diffusion of F along the W(110)–TiN(111) coincidence boundary, TiN being N-terminated, 14:13 supercell match, relative rotation 0.8°, with the strain (0.8% and -2.2%) applied to TiN / r2SCAN (remark: this method missed its lab check; an idealized interface) / energy of F in the substitutional position above its ground-state configuration there: 0.00 eV / relative energy of the substitutional F–vacancy pair on W sites, referenced to the most stable F state there: 0.94 eV
F diffusion along the coincidence interface of Rh(111) with N-terminated wurtzite AlN(000-1), matched at 4:3 surface cells, rotated by 30°, AlN strained by -0.1% and -0.1% / PBEsol (remark: the same calculation in r2SCAN missed its lab check; an idealized interface) / energy of F in the substitutional position above its ground-state configuration there: 0.13 eV / relative energy of the substitutional F–vacancy pair on Rh sites, referenced to the most stable F state there: 0.00 eV
F diffusion along the Σ13 (31-40)[0001] symmetric tilt grain boundary in hcp Ru / PBEsol (remark: the same calculation in r2SCAN missed its lab check) / energy of F in the substitutional position above its ground-state configuration there: 0.00 eV / relative energy of the substitutional F–vacancy pair on Ru sites, referenced to the most stable F state there: 1.05 eV / energy of F in the interstitial position above its ground-state configuration there: 0.15 eV